Computed values

## diamond cubic silicon, Cl(Si), charge +2, spin 1/2, about C2v symmetry, nucleus: Si with 3 Si at 2.33 to 2.35 Å and 1 Cl at 2.47 Å, 4.42 Å from the atom with the most spin, mean of 2 alike
DD-PBE0 on HSE06 geometries results
spin density integrated over the atom's Voronoi cell: 0.078 electrons